[HSEsol] ordered Mg0.8Cd0.2Se (I-4, #82): calculated energy gap = 3.1 eV
[HSE06 hybrid DFT] RbMnBr3 (P63/mmc, #194): calculated energy gap = 4.6 eV